optB86b-vdW predicts that Be1 Cd1 P4 Si2 (Ama2, No. 40) has a DOS within ~0.4 eV of EF of 0.137 states/eV per atom.